First-principles data

## wurtzite OZn, at p = 8 GPa
PBEsol results
calculated band gap: 0.8 eV
expt.: OZn (P63mc) at ambient pressure: band gap = 3.44 eV